Calculated properties

At the PET-OMAD-S (machine-learned potential) level, an Al-on-Si substitution (next to 1 Ir, 4 Ni and 4 Pd) in IrPdNi2Si2 [P4mm] (1/8 substitution) shows a substitution energy of 0.58 eV. According to HSE, a (010)-oriented Ti3Ru surface [Immm] (4.4 Å slab) (remark: doubtful: it includes the strain energy of another functional's geometry) has an E_surf of 2.23 J/m².